compound & symmetry & case & method & surface energy [J/m²] \\
\hline
LaNi$_4$Si & Cmmm, No. 65 & (130) slab, without spin polarization & LDA & 1.99 \\